First-principles data

When Hf6CoSe2 (P-62m) (+2.4% uniaxial strain along [1-100]) is calculated with hybrid DFT (HSE06), the density of states within about 0.2 eV of the Fermi level is 0.401 states/eV per atom, the energy relative to the unstrained cell is 5.292 meV/atom and the uniaxial stress, positive in tension is 3.821 GPa.
When a sheet of Sb2S3 (-1.6% uniaxial strain along a shortest lattice vector) is calculated with DFT (LDA), the ionization potential is 5.6 eV.